Ge3 O8 Si1 (space group P$\bar{4}$m2)
functional: HSE06+D3(BJ)
remark: doubtful: it includes the strain energy of another functional's geometry
formation energy referenced to the Fd$\bar{3}$m phases of SiO$_2$ and GeO$_2$: 7.690 meV atom⁻¹